compound, symmetry, system, functional, result
BrCl5PtTl2, "I4mm, no. 107", "point defect V_{Br}×, 36-atom cell, chemical potentials of the pure elements", PBEsol, defect formation enthalpy ΔH_f 1.57 eV
Zr3Au3Cu2 intermetallic, "P-62m, no. 189", "(10-10) face, 11.9-Å-thick slab", SevenNet-l3i5 (machine-learned potential), surface energy σ 1.31 J m-2
Cr2Pt6B, -, "(111) film, about 14 Å thick (on the ordered crystal's own axes)", HSE06, net spin moment 0.81 μ_B/atom
Ge2SiSn3(100), "I-4m2, no. 119", H-terminated 8.6 Å slab, LDA, electron affinity χ 3.58 eV
Br3ClCsH2Rb, "C2, no. 5", -, r2SCAN, Hill shear modulus 5.13 GPa; E_VRH 13.46 GPa; alloy formation enthalpy from the I422 parent compounds CsRbH2Cl4 and CsRbH2Br4 -1.409 meV/atom; Poisson's ratio ν_H in the Hill approximation 0.311; polycrystalline longitudinal sound velocity 2.414 km s⁻¹; transverse elastic wave velocity in the polycrystal 1.265 km s⁻¹
Y4RuPt3 intermetallic, "P4/mmm, no. 123", -, r2SCAN+SOC, theoretical E_g 0.00 eV
Al2TeSe, -, sheet, r2SCAN, mean nearest-neighbour (NN) spacing 2.513 Å; vertical height h between the lowest and highest atoms 5.555 Å; unit-cell parameter a 3.943 Å; cell length b 22.88 Å; mean Te–neighbor distance (3 nearest neighbors) 2.668 Å; mean Se–neighbor distance (3 nearest neighbors) 2.476 Å
Ni3AgSn2Bi intermetallic, "Cm, no. 8", -, PET-OMat-S (machine-learned potential), compression modulus 95 GPa
LuCuZnAs2 (lutetium copper zinc arsenide), "P3m1, no. 156", "(11-20) face, 4.0-Å-thick slab", SevenNet-0 (machine-learned potential), surface energy σ 0.70 J m-2
KPtF6 (potassium platinum fluoride), "R-3, no. 148", -, SevenNet-0 (machine-learned potential), single-crystal elastic constant C44 4.90 GPa; Poisson's ratio ν_H in the Hill approximation 0.332; polycrystalline longitudinal sound velocity 2.310 km s⁻¹; transverse elastic wave velocity in the polycrystal 1.159 km s⁻¹; Debye temperature derived from elastic moduli 155.5 K
C2Ge6Si7Sn, "Imm2, no. 44", -, AM05, density of states within about 0.4 eV of the Fermi energy 0.187 states/eV per atom
MoNi2Si2, P4/mbm, "Sb substituting for Si, 1 in 12", r2SCAN, unit-cell parameter a 6.786 Å; unit-cell parameter c 2.646 Å; average distance from the dopant site to its 11 nearest neighbors 2.604 Å; volume change per atom 2.976 %